DFT results

Q: What does r2SCAN meta-GGA give for MnFeCo2Ni8 (Fmm2)?
A: The Mn–neighbour distance averaged over the 12 closest atoms is 2.511 Å.